DFT results

SbGa2AlN4 [P-42m, no. 111]
functional: PBE
density of electronic states g(E) within roughly 0.2 eV on either side of the Fermi level: 0.224 states/eV per atom

Fe2IrPtNi4 [Pmm2, no. 25]
functional: PBEsol
ΔHf: -0.07 eV/atom

Sr2TiSnO6 [Amm2, no. 38]
functional: PBE
V/N: 13.2 Å³/atom

In6As5N [P31m, no. 157]
functional: rSCAN
remark: doubtful: it includes the strain energy of another functional's geometry
ΔHf: -0.28 eV/atom

rock salt ZnSe
functional: PBEsol
crystallographic density Dx: 6.526 g/cm^3
mean nearest-neighbour (NN) spacing: 2.638 Å
cell length a: 5.277 Å
⟨dNN⟩ (Zn site, 6-fold coordination): 2.638 Å
experimental value: ZnSe (F-43m): density = 5.3 g/cm³ (polycrystal, hot-pressed)

HfTiZr2O8 [I-42m, no. 121], under biaxial strain of +3% in the (100) plane
functional: PBEsol
remark: doubtful
electron band mass: 2.89 mₑ

ZrTiSiGe [Pm, no. 6], -0.8% [010] uniaxial strain
functional: PBE
density of electronic states g(E) within roughly 0.4 eV on either side of the Fermi level: 0.404 states/eV per atom

Na3Y3Se5S [Cm, no. 8], 4 GPa
functional: optB88-vdW
theoretical minimum direct energy gap: 2.264 eV